Computed values

orthorhombic Ni<sub>2</sub>InSb (Pmn2<sub>1</sub>), shear strain of +1.8% between the [001] and [010] directions by SevenNet-0 (machine-learned potential) => energy difference ΔE with respect to the unstrained lattice 0.364 meV/atom, shear stress component 0.393 GPa
monoclinic In<sub>3</sub>AlSb<sub>3</sub>As (Pm), [010] axis strained uniaxially by +2.4% by GGA-PBE => energy difference ΔE with respect to the unstrained lattice 3.045 meV/atom, uniaxial stress (+ tensile, − compressive) 1.138 GPa
chrysoberyl (beryllium aluminum oxide), shear strain of +3.38% between the [001] and [100] directions by SevenNet-0 (machine-learned potential) => energy difference ΔE with respect to the unstrained lattice 3.758 meV/atom, shear stress component 4.260 GPa
MgAlPO5 (P21/c), +2.25% shear strain between [010] and [001] by PET-OMat-S (machine-learned potential) => energy difference ΔE with respect to the unstrained lattice 0.938 meV/atom, shear stress component 1.022 GPa